Computed values

When Hf on Si's site near the interface of monoclinic HfO2(001) on amorphous SiO2 (1.6 Å into the amorphous SiO2 from interface 2, at a site bonded to 4 O) is calculated with TASK (remark: one site in one model; one charge is only metastable; includes a wider rearrangement of the stack; not converged with the cell's size; the same calculation in HSE06 missed its lab check), the Et − EV (-1/-2, m-HfO₂) is 5.59 eV.